DFT results

* TiAlYBaO6 in Pc: r2SCAN meta-GGA bulk modulus B 127 GPa
* Ba2GeSb4S10 in P4_2/mbc: r2SCAN+rVV10 modulus of elasticity in shear 19 GPa, Young's modulus of elasticity 45 GPa
* Rb8Ta6O19 in I4/m, (101) surface: r2SCAN meta-GGA ionisation energy 4.45 eV
* Ti12ZnMgLi2N16 in P4/mmm: r2SCAN meta-GGA average interband ε2 from 800 to 2500 nm 2.6, ⟨σ_abs⟩/V over the 700–1350 nm band for a small sphere in H₂O 18.3 μm² per μm³, ⟨σ_abs⟩/V over the 400–700 nm band for a small sphere in H₂O 10.7 μm² per μm³
* RaTl4Se7 in Pc: an independent-particle absorption spectrum (r2SCAN+rVV10, shifted to HSE06's gap) photon energy at α = 1 × 10⁴ cm⁻¹ 1.14 eV, zero-frequency birefringence at the independent-particle level 0.384, spread in the absorption edge across light polarizations 0.31 eV, n(0) (IPA) 3.05, high-frequency dielectric constant ε∞ in the independent-particle approximation 9.28, photovoltaic efficiency limit for an absorber thickness of 50 nm 16.6 %
* AgMg2B3 in P-3m1: r2SCAN meta-GGA 300 K resistivity of 8-nm-wide square nanowires calculated with the r²SCAN functional 19.9 μΩ cm
* wakefieldite (yttrium vanadate): r2SCAN meta-GGA enthalpy of formation -3.30 eV/atom
* Pd3Fe2 in Cmcm: r2SCAN meta-GGA median-to-maximum ratio of the plasma frequencies along the three principal axes 0.98, solar absorptance αs (flat surface) 37 %, visible light transmission (VLT) at 10 nm film thickness 19 %, plasmonic quality factor −ε1/ε2 at 633 nm 0.02, R(633 nm) 56 %, difference in %R between polarizations (λ = 633 nm) 5 points
* BeOsGe in P3_112: HSE06 hybrid DFT theoretical energy gap 0.82 eV
* Er4Na3Rb7GeF24 in R3: r2SCAN+rVV10 (remark: 4f moments left out) magnetization M 0.00 Bohr magnetons per atom
* AlAsO4 (aluminum orthoarsenate) in Cmmm, temperature: 300, grain: 20, mass of: As, mass: 27.0: Boltzmann equation in r2SCAN, with As's mass set to 27 orientation-averaged phonon thermal conductivity at 300 K from the Boltzmann transport equation using r²SCAN and a modified mass for one element 60.96 W/mK, largest eigenvalue of κ_lat (r2SCAN, phonon BTE, T = 300 K, one element's mass altered) 84.92 W/mK, minimum over directions of the lattice thermal conductivity κl at 300 K from r2SCAN Boltzmann transport with mass substitution on one element 32.31 W/mK, κL,max/κL,min at 300 K (r²SCAN, BTE, mass of one element modified) 2.63, orientationally averaged lattice thermal conductivity κl at 300 K with monoisotopic elements and mass substitution on one species (Peierls–Boltzmann equation, r2SCAN) 61.17 W/mK, mean phonon Γ/ω at 300 K (r2SCAN BTE, atomic mass of one species altered) 0.68 %
* HgMg11As8 in C2: r2SCANh enthalpy of formation -0.73 eV/atom
* ZnHf4Se8 in F-43m: r2SCAN+rVV10 V/N 23.9 Å³/atom
* Cd3Se4 in C222: r2SCAN+rVV10 V/N 26.3 Å³/atom
* AlSc3La4O12 in P-1: DD-RSH-CAM with spin-orbit coupling theoretical smallest vertical gap relative to the band gap Eg, both from DD-RSH-CAM 0.00 eV
* Zr5Mg2YCN7 in I4mm: r2SCAN meta-GGA V/N 12.2 Å³/atom